First-principles data

According to DFT-PBEsol, C3 Mo3 Ta2 V1 (space group P3m1) (in the Ta₂Nb₃VC₃ lattice) has a ρph(300 K) in the ab plane of 28.34 micro-ohm cm, a c-axis electron-phonon resistivity at 300 K of 37.41 micro-ohm cm, an electron-phonon interaction constant lambda of 0.412 and an electronic mean free path at T = 300 K of 4.654 nm.
At the DFT-r2SCAN level, C1 Lu4 N1 O2 (space group I4/mmm) shows a ρph(300 K) in the ab plane of 17.69 micro-ohm cm, a c-axis electron-phonon resistivity at 300 K of 17.79 micro-ohm cm, an electron-phonon interaction constant lambda of 0.309 and an electronic mean free path at T = 300 K of 11.90 nm.
When unstrained Pt (Fm-3m) is measured, the resistivity is 9.8 μΩ cm (annealed). At the DFT-r2SCAN level, fcc platinum (+3% [111] uniaxial strain) shows a ρph(300 K) in the ab plane of 10.71 micro-ohm cm and an electronic mean free path at T = 300 K of 4.593 nm.
At the DFT-PBEsol level, Al2 C2 Ta1 Ti3 (space group P3m1) (in the Ti₃TaIn₂C₂ lattice) shows a ρph(300 K) in the ab plane of 20.49 micro-ohm cm, a c-axis electron-phonon resistivity at 300 K of 65.54 micro-ohm cm, an electron-phonon interaction constant lambda of 0.213 and an electronic mean free path at T = 300 K of 10.41 nm.
At the DFT-r2SCAN level, Ag2 Al1 Ba1 (space group R-3m) shows a ρph(300 K) in the ab plane of 13.62 micro-ohm cm, a c-axis electron-phonon resistivity at 300 K of 149.6 micro-ohm cm, an electron-phonon interaction constant lambda of 0.454 and an electronic mean free path at T = 300 K of 7.886 nm.
At the DFT-PBEsol level, LaRuRh2B (space group P4/mmm) (on the lattice of ScRuRh2B) shows a ρph(300 K) in the ab plane of 13.85 micro-ohm cm, a c-axis electron-phonon resistivity at 300 K of 10.84 micro-ohm cm, an electron-phonon interaction constant lambda of 0.319 and an electronic mean free path at T = 300 K of 11.41 nm.
At the DFT-r2SCAN level, Ag1 Cd2 Zr1 (space group P4/mmm) (remark: doubtful) shows a ρph(300 K) in the ab plane of 32.58 micro-ohm cm, a c-axis electron-phonon resistivity at 300 K of 48.53 micro-ohm cm, an electron-phonon interaction constant lambda of 0.647 and an electronic mean free path at T = 300 K of 3.066 nm.
At the DFT-r2SCAN level, Ge2 La1 Mg1 Pd2 (space group P-3m1) shows a ρph(300 K) in the ab plane of 43.38 micro-ohm cm, a c-axis electron-phonon resistivity at 300 K of 79.73 micro-ohm cm, an electron-phonon interaction constant lambda of 1.337 and an electronic mean free path at T = 300 K of 3.062 nm.
At the DFT-r2SCAN level, Ga1 Ru1 Sr2 (space group R3m) shows a ρph(300 K) in the ab plane of 20.43 micro-ohm cm, a c-axis electron-phonon resistivity at 300 K of 38.50 micro-ohm cm, an electron-phonon interaction constant lambda of 0.338 and an electronic mean free path at T = 300 K of 8.604 nm.
According to DFT-r2SCAN, HfMoGa (space group I4mm) has a ρph(300 K) in the ab plane of 100.3 micro-ohm cm, a c-axis electron-phonon resistivity at 300 K of 50.49 micro-ohm cm, an electron-phonon interaction constant lambda of 0.598 and an electronic mean free path at T = 300 K of 2.027 nm.
When Ba1 Pt1 Si3 (I4mm) is measured, the electron–phonon coupling constant is 0.5 (BaNiSn3 type). At the DFT-PBEsol level, Ba1 Pt1 Si3 (space group I4mm) shows a ρph(300 K) in the ab plane of 20.44 micro-ohm cm, a c-axis electron-phonon resistivity at 300 K of 34.21 micro-ohm cm, an electron-phonon interaction constant lambda of 0.459 and an electronic mean free path at T = 300 K of 7.559 nm.
According to DFT-r2SCAN, C2 Sb1 V4 Zn1 (space group P-6m2) (remark: doubtful) has a ρph(300 K) in the ab plane of 114.5 micro-ohm cm, a c-axis electron-phonon resistivity at 300 K of 129.1 micro-ohm cm, an electron-phonon interaction constant lambda of 1.053 and an electronic mean free path at T = 300 K of 1.431 nm.